Computed values

Compound	Symmetry	Functional	Result
Ti4ZrFe5	P4/mmm	DFT (PBEsol)	stiffness matrix element C33 375.6 GPa; stiffness matrix element C44 65.34 GPa; polycrystalline Poisson's ratio ν (Hill average) 0.309; aggregate compressional wave velocity V_P 6.649 km/s; isotropic aggregate V_S 3.494 km/s; elastic Debye temperature θ_D 495.2 K
rhombohedral Mg2RhAl3	R-3m, #166	DFT (PBEsol)	stiffness matrix element C33 225.1 GPa; stiffness matrix element C44 69.22 GPa; polycrystalline Poisson's ratio ν (Hill average) 0.239; aggregate compressional wave velocity V_P 6.806 km/s; isotropic aggregate V_S 3.983 km/s; elastic Debye temperature θ_D 515.4 K
trigonal PbSi3CGe3	P3m1, #156	GFN1-xTB (tight binding)	stiffness matrix element C33 157.1 GPa; stiffness matrix element C44 27.39 GPa; polycrystalline Poisson's ratio ν (Hill average) 0.305; aggregate compressional wave velocity V_P 5.124 km/s; isotropic aggregate V_S 2.712 km/s; elastic Debye temperature θ_D 324.0 K
tetragonal LiCd2ScTe4	I-42m, #121	DFT (PBEsol)	stiffness matrix element C33 38.14 GPa; stiffness matrix element C44 9.86 GPa; polycrystalline Poisson's ratio ν (Hill average) 0.381; aggregate compressional wave velocity V_P 2.967 km/s; isotropic aggregate V_S 1.302 km/s; elastic Debye temperature θ_D 135.9 K
rhombohedral PbSrPBr	R3m, #160	DFT (PBEsol)	stiffness matrix element C33 31.57 GPa; stiffness matrix element C44 13.58 GPa; polycrystalline Poisson's ratio ν (Hill average) 0.263; aggregate compressional wave velocity V_P 2.929 km/s; isotropic aggregate V_S 1.660 km/s; elastic Debye temperature θ_D 176.4 K
trigonal KCdBiBr6	P312, #149	DFT (r2SCAN)	stiffness matrix element C33 13.00 GPa; stiffness matrix element C44 5.98 GPa; polycrystalline Poisson's ratio ν (Hill average) 0.328; aggregate compressional wave velocity V_P 2.255 km/s; isotropic aggregate V_S 1.141 km/s; elastic Debye temperature θ_D 114.9 K
tetragonal HfZrN2O	I4mm, #107	DFT (PBEsol)	stiffness matrix element C33 276.9 GPa; stiffness matrix element C44 18.73 GPa; polycrystalline Poisson's ratio ν (Hill average) 0.383; aggregate compressional wave velocity V_P 5.990 km/s; isotropic aggregate V_S 2.608 km/s; elastic Debye temperature θ_D 338.6 K
trigonal SrCu2SnSb2	P-3m1, #164	hybrid DFT (HSE06)	stiffness matrix element C33 55.86 GPa; stiffness matrix element C44 28.67 GPa; polycrystalline Poisson's ratio ν (Hill average) 0.283; aggregate compressional wave velocity V_P 3.702 km/s; isotropic aggregate V_S 2.036 km/s; elastic Debye temperature θ_D 231.2 K
trigonal Hf3TaSn2	P-3m1, #164	DFT (PBEsol)	stiffness matrix element C33 256.6 GPa; stiffness matrix element C44 34.10 GPa; polycrystalline Poisson's ratio ν (Hill average) 0.355; aggregate compressional wave velocity V_P 3.867 km/s; isotropic aggregate V_S 1.833 km/s; elastic Debye temperature θ_D 225.7 K
rhombohedral NbSn2S6	R-3, #148	rVV10	stiffness matrix element C33 33.48 GPa; stiffness matrix element C44 9.94 GPa; polycrystalline Poisson's ratio ν (Hill average) 0.272
trigonal HfTi2S6	P-31m, #162	rev-vdW-DF2	stiffness matrix element C33 44.97 GPa; stiffness matrix element C44 14.39 GPa; polycrystalline Poisson's ratio ν (Hill average) 0.207
MgCd2HgS4	P3m1	hybrid DFT (HSE06)	stiffness matrix element C33 94.86 GPa; stiffness matrix element C44 16.49 GPa; polycrystalline Poisson's ratio ν (Hill average) 0.357; aggregate compressional wave velocity V_P 4.193 km/s; isotropic aggregate V_S 1.977 km/s; elastic Debye temperature θ_D 226.7 K
hexagonal La2Cr3Si	P6_3/mmc, #194	DFT (PBEsol)	stiffness matrix element C33 162.2 GPa; stiffness matrix element C44 39.77 GPa; polycrystalline Poisson's ratio ν (Hill average) 0.228; aggregate compressional wave velocity V_P 4.027 km/s; isotropic aggregate V_S 2.390 km/s; elastic Debye temperature θ_D 299.3 K
tetragonal Ta6WPd	I4/mmm, #139	hybrid DFT (HSE06)	stiffness matrix element C33 260.7 GPa; stiffness matrix element C44 112.0 GPa; polycrystalline Poisson's ratio ν (Hill average) 0.328; aggregate compressional wave velocity V_P 4.525 km/s; isotropic aggregate V_S 2.291 km/s; elastic Debye temperature θ_D 295.4 K
LuWN3	R3c	DFT (PBEsol)	stiffness matrix element C33 212.5 GPa; stiffness matrix element C44 34.65 GPa; polycrystalline Poisson's ratio ν (Hill average) 0.385; aggregate compressional wave velocity V_P 4.814 km/s; isotropic aggregate V_S 2.083 km/s; elastic Debye temperature θ_D 307.2 K
hexagonal TiV2AlC2	P6_3/mmc, #194	DFT (PBEsol)	stiffness matrix element C33 354.8 GPa; stiffness matrix element C44 167.3 GPa; polycrystalline Poisson's ratio ν (Hill average) 0.208; aggregate compressional wave velocity V_P 8.866 km/s; isotropic aggregate V_S 5.382 km/s; elastic Debye temperature θ_D 792.9 K